First-principles data

| crystal | symmetry | system | functional | DOS near E_F (about ±0.2 eV) [states/eV per atom] |
|---|---|---|---|---|
| MoTi2Ge6 | C222 | +1% biaxial strain in (001), no Poisson relaxation | TASK | 0.287 |